Computed values

Ir(C2H4)2Cp adsorbed on Si-terminated IrSi(011) (axes b < a < c) by rev-vdW-DF2 → d(Ir_ads–Si_surf), shortest 2.43 angstrom, nearest-neighbour distance from adsorbate Ir to surface Ir 3.04 angstrom, d(C_ads–Ir_surf), shortest 2.18 angstrom, d(C_ads–Si_surf), shortest 1.89 angstrom